Q: What does an optimally tuned hybrid with spin-orbit coupling give for TaO(PO4) [P4/n]?
A: The theoretical bandgap is 6.35 eV.

Q: What does HSE06 give for Mg3Ga2S6 [No. 146] (temperature: 300)?
A: The κ_L along the highest-κ_L direction (BTE, HSE06, 300 K) is 6.35 W/mK, the κ_L,avg (300 K, isotopically pure, BTE, HSE06) is 6.35 W/mK, the fractional four-phonon scattering rate Γ_4/Γ_tot of heat-carrying phonons at room temperature from the HSE06 Boltzmann transport equation (BTE) is 8.0 %, the MFP below which phonons contribute 50% of κ_lat at room temperature (HSE06, BTE) is 102.3 nm, the a-axis lattice thermal conductivity at room temperature (BTE, HSE06) is 6.35 W/mK and the bb component of the lattice thermal conductivity tensor at room temperature (BTE with HSE06 force constants) is 6.35 W/mK.

Task: estimate the r²SCAN result for the (11-20) surface of 14H-SiC [P3m1].
Answer: surface energy σ 3.10 J m-2
In experiments on SiC (hexagonal, P63mc), the mean surface energy is 3 J/m².

Q: What does r2SCAN+U+rVV10 give for clinopyroxene CaFeSi2O6?
A: The largest site-resolved magnetic moment is 3.48 μ_B, the magnetic polarization J is 0.00 T and the energy change from FM to the most stable non-FM ordering is -2 meV per magnetic atom.

Task: estimate the HSEsol, of the electrons alone, at long wavelengths result for InAsS3 [No. 36].
Answer: birefringence magnitude 0.955 and optical index n 2.894

Task: estimate the r²SCAN result for LaIn4 [No. 74].
Answer: average volume per atom 26.7 Å^3/atom

Task: estimate the r²SCAN result for Sr3TiO5 [No. 140].
Answer: theoretical density 4.77 g/cm3, energy relative to the most stable decomposition products 64 meV/atom and cohesive energy of the solid 5.90 eV/atom

Q: What does HSE06 give for AgMgInSe3 [Cm]?
A: The theoretical smallest valence-to-conduction band separation at the same k-point is 1.23 eV.

Task: estimate the r²SCAN result for Ti2Ge3Si [Pmma].
Answer: E_form -0.43 eV/atom

Q: What does G₀W₀@HSE06 give for La2SeF4 [No. 166] (start: HSE06)?
A: The minimum direct G0W0 band gap (HSE06 starting point) is 5.71 eV and the difference between the lowest direct and fundamental band gaps (E_dir − E_g) from G₀W₀ on top of HSE06 is 0.00 eV.

Q: What does r²SCAN give for Pt2NiGe [No. 123]?
A: The E_form is -0.27 eV/atom.

Q: What does r²SCAN give for the (112) surface of MgZr3Pd12 [No. 123]?
A: The surface energy σ is 1.92 J m-2.

Q: What does Boltzmann equation in PBEsol give for MgAl2Te4 [No. 82] (temperature: 300)?
A: The PBEsol-BTE ⟨κ_lat⟩ at room temperature is 3.34 W/mK, the smallest principal value of the PBEsol BTE lattice thermal conductivity tensor at room temperature is 3.04 W/mK, the PBEsol-BTE phonon thermal conductivity anisotropy factor (maximum/minimum) at room temperature is 1.30, the PBEsol-BTE average phonon linewidth normalized by frequency at room temperature is 0.92 % and the fraction of lattice thermal conductivity due to wave-like tunneling at room temperature from the Boltzmann transport equation with PBEsol is 1.35 %.

Task: estimate the TASK result for stannite Cu2ZnSiTe4 [I-42m].
Answer: theoretical energy difference ΔE_g between the smallest direct and fundamental band gaps in TASK 0.15 eV

Q: What does r²SCAN give for RuZn5 [No. 189]?
A: The average volume per atom is 13.7 Å^3/atom.

Task: estimate the r2SCAN, Reuss's bound at 300 K result for CaScO(BO3) [No. 62].
Answer: Reuss bulk modulus K_R at room temperature (r2SCAN) 114.8 GPa

Task: estimate the r2SCAN+rVV10 result for Cd2SnGeP4 [No. 82].
Answer: shear modulus G 34 GPa and elastic modulus 89 GPa

Task: estimate the r²SCAN result for Zr4Co4Ge7 [No. 139].
Answer: theoretical density 8.11 g/cm3, energy relative to the most stable decomposition products -1 meV/atom, cohesive energy of the solid 5.15 eV/atom and N(E_F) 0.44 per eV per atom

Task: estimate the anisotropic Eliashberg theory in r2SCAN result for NiZnAl4 [P4/mcc] (spin-orbit: if heavy).
Answer: anisotropic Migdal–Eliashberg critical temperature T_c (r²SCAN, SOC-corrected where applicable) 0.9 K

Task: estimate the r2SCAN+rVV10 result for CaCuN [P4/mmm].
Answer: magnetic moment per atom 0.00 μB per atom

Task: estimate the r²SCAN result for Sc7BCl12 [No. 146].
Answer: theoretical density 2.83 g/cm3, energy relative to the most stable decomposition products -19 meV/atom and cohesive energy of the solid 4.64 eV/atom

Task: estimate the r²SCAN result for Sc4Zn3Ga [No. 166].
Answer: twice the first moment of the Eliashberg function α²F(ω) 114.6 meV² and logarithmic average phonon frequency ω_log in r2SCAN 17.8 meV

Task: estimate the r²SCAN result for the (112) surface of MnGaSn [No. 139].
Answer: work function φ 4.16 eV

Task: estimate the rev-vdW-DF2 result for Cu2Zn [P-3m1].
Answer: average volume per atom 12.5 Å^3/atom

Task: estimate the r²SCAN result for LiCaNi2Ge2 [No. 31].
Answer: electrical resistivity of a square nanowire 8 nm wide at room temperature (r2SCAN) 32.0 μΩ·cm

Task: estimate the strained cells' stresses (r2SCAN+rVV10) result for Rb5AuI4 [No. 139] (temperature: 300, bands: hse06, carriers: holes, doping: 19).
Answer: longitudinal elastic constant c_l (input to AMSET) 20 GPa

Task: estimate the Boltzmann equation in the hybrid HSE06 result for chalcopyrite LiGaTe2 [I-42d].
Answer: κ_C/(κ_P + κ_C) at room temperature (phonon BTE, HSE06) 1.28 %, anisotropy factor κ_lat(max)/κ_lat(min) at room temperature from the BTE with the HSE06 hybrid functional 1.42, κ_L along the lowest-κ direction at room temperature (HSE06, BTE) 5.95 W/mK, mode-averaged relative phonon linewidth ⟨Γ/ω⟩ (HSE06 + BTE, 300 K) 1.08 % and Tr(κ_ph)/3 at room temperature at the HSE06 level 6.8 W/mK

Q: What does rev-vdW-DF2 give for NiAs-type AuSn?
A: The theoretical bandgap is 0.00 eV.
As measured, AuSn (P63/mmc) has a band gap of 0 eV (B8_1, a metal, no gap).

Task: estimate the r2SCAN+rVV10 result for Sn2Te3 [No. 166].
Answer: magnetic moment per atom 0.00 μB per atom

Q: What does r²SCAN give for BaCu3Ge2 [No. 191]?
A: The theoretical density is 7.05 g/cm3, the energy relative to the most stable decomposition products is 242 meV/atom, the cohesive energy of the solid is 3.65 eV/atom and the N(E_F) is 0.47 per eV per atom.

Q: What does phonons at Γ and the response to a field (r2SCAN+rVV10) give for Cd3BeS4 [No. 121]?
A: The ε_static as supplied to AMSET is 8.9 and the effective polar optical phonon energy is 38 meV.

Q: What does Eliashberg theory (on r2SCAN's linear response, with PBEsol's spin-orbit correction) give for CaRhBi [No. 62]?
A: The Sommerfeld constant from r2SCAN with any spin-orbit coupling correction included is 5.40 mJ/(mol K²), the anisotropic Migdal–Eliashberg critical temperature T_c (r²SCAN, SOC-corrected where applicable) is 0.3 K, the total EPC strength is 0.43, the r2SCAN superconducting transition temperature from isotropic Eliashberg theory including any spin-orbit correction is 0.3 K, the clean-limit λ_L (r2SCAN, SOC-corrected where applicable) is 73 nm and the clean-limit coherence length (r2SCAN, with any SOC correction) is 1504 nm.